Computed values

Crystal	System	Method	Result
gaseous Ca(OH)2⁻	doublet, anion of: dihydroxocalcium	ωB97X-D3(BJ)	q_Hirshfeld(Ca) -0.02 e; Hirshfeld q(OH) per ligand -0.49 e; unpaired spin population on calcium from Hirshfeld analysis 0.97; integrated spin density per hydroxyl ligand (Hirshfeld partitioning) 0.01
gaseous CaF⁻	singlet, anion of: calcium monofluoride	ωB97X-D3(BJ)	q_Hirshfeld(Ca) -0.48 e; q_Hirshfeld(F) -0.52 e